Simulation summary

## (001)-oriented TiCoP surface in Pnma, orthorhombic, slab thickness = 13.5 Å
r²SCAN results
E_surf: 2.8 J/m2